Computed values

crystal & symmetry & case & method & calculated band gap [eV] \\
\hline
NiPtCo2 & Amm2, no. 38 & (100) biaxial strain, ε = -3% & SOGGA & 0.00 \\